Simulation summary

hydroxylated rutile SnO2(110), with 4.7 terminal OH and 4.7 bridging OH per nm², after adsorbing 6.2 HF per nm², 1.29 nm² surface cell; r2SCAN+rVV10 (remark: from a provisional projection; sensitive to the slab's thickness); mean F-Sn ICOHP for added fluorine bonded to 1 Sn: -5.17 eV; mean BO(F–Sn) by ICOBI, added F bonded to 1 Sn: 0.48